Crystal, System, Method, Remark, Spin population per NH2 ligand (Hirshfeld)
gaseous ZrCl(NH2)3⁻, "doublet, anion of: triamidochlorozirconium", ωB97X-D3(BJ), the ion is at best metastable, 0.03